Simulation summary

r2SCAN+rVV10 gives a Nb2VSe8S(001) slab (P2_1/m) a surface energy of 0.23 J/m².
r2SCAN gives Mg6As (P-1) a net magnetic moment of 0.00 μB per atom.
r2SCAN gives InOsO4 (P2_12_12) a largest altermagnetic splitting of 0.24 eV, a mean altermagnetic splitting of 0.059 eV and a lead of the best altermagnetic order over the best other of -0.3 meV per magnetic atom.
r2SCAN gives Cu2HfO5 (Imm2) a net magnetic moment of 0.00 μB per atom.
r2SCAN gives V2CS2 (R-3m) a formation energy of -0.80 eV per atom.
r2SCAN+rVV10 gives Sc2SbS5 (C2/m) a density of 3.40 g/cm³, an energy above competing phases of 56 meV/atom and a cohesive energy of 4.75 eV/atom.
r2SCAN gives SrMn2ScAsO3 (I4mm) a shear modulus of 57 GPa and a Young's modulus of 142 GPa.
r2SCAN+rVV10 gives Ir2SiO7 (P1) a volume of 11.2 Å³ per atom.
r2SCAN gives Hf7Si (Pca2_1) a net magnetic moment of 0.00 μB per atom.
r2SCAN predicts that a fct FePt(102) slab has a work function of 4.22 eV.
r2SCAN predicts that Ba3Cd2Sc2P2O5 (I4/mmm) has a density of 5.64 g/cm³, an energy above competing phases of -6 meV/atom and a cohesive energy of 5.16 eV/atom.
PBEsol with spin-orbit coupling gives CaIn2Sb2 (R-3m) an inversion energy by PBEsol (negative if inverted) of -0.41 eV.
r2SCAN predicts that HfWO4 (P2_1/c) has a shear modulus of 106 GPa and a Young's modulus of 275 GPa.
r2SCAN+rVV10 predicts that ZrAsP (P4/nmm) has a density of 6.01 g/cm³, a cohesive energy of 5.19 eV/atom and a states at Fermi level of 0.281 per eV per atom.
r2SCAN+rVV10 predicts that Ag2ZnSb (P2/m) has an energy above competing phases of 34 meV/atom and a states at Fermi level of 0.25 per eV per atom.
r2SCAN predicts that FeGa2Ge (P4_2/mnm) has a volume of 15.8 Å³ per atom.